First-principles data

When the (010) face of CuAu (C2/m) (thickness t = 9.6 Å) is calculated with EAM (force field), the surface energy is 1.46 J/m2.
We ran PET-OMat-S (machine-learned potential) on the (010) face of InSe (Pnnm) (thickness t = 11.1 Å) and found that its surface energy is 0.52 J/m2.
When the (0001) face of Ba3GaN3 (P63/m) (thickness t = 11.4 Å) is calculated with LAK (remark: doubtful: it includes the strain energy of another functional's geometry), the surface energy is 0.40 J/m2.
We ran PET-MAD-S 1.6+D3(BJ) (machine-learned potential) on the (010) surface of CdHg4Se4Te (Imm2) (9.0 Å film) and found that its surface energy is 0.32 J/m2.